Crystal  Theory  Stable charge state at midgap Fermi level [e]  Exclusively stable charge state [e]
vanadium on Ti's site in free-standing monolayer TiS3  dielectric-dependent range-separated hybrid r2SCAN  0.00  0.00